Computed values

Task: estimate the r2SCAN+rVV10 result for the initially bare amorphous Al2O3 surface after substitution of 2 Br for each of 0.9 O atoms per nm² (1.11 nm^2 surface supercell) (remark: a rebuilt layer, which a real surface needn't reach; from a provisional projection; one patch of a glass that a learned potential made).
Answer: initial mean ICOHP of intact Al–O backbonds, surface Al later bonded to 1 added Br -5.87 eV and mean ICOHP of the intact Al–O back bonds after modification, for surface Al bonded to 1 added Br -5.61 eV

Q: What does r2SCAN+rVV10 give for a reconstructed hydroxylated tetragonal SrTiO3(001), SrO-terminated, with OH bridging two Sr and lattice OH, after replacing 6.6 OH per nm² by Cl (1.21 nm^2 surface supercell) (remark: a rebuilt layer, which a real surface needn't reach; from a provisional projection)?
A: The average ICOHP of the intact Sr–O back bonds before surface modification (lifted surface Sr bonded to 4 added Cl) is -0.90 eV and the ⟨ICOHP⟩ of intact Sr–O back bonds after modification (lifted surface Sr carrying 4 added Cl) is -0.93 eV.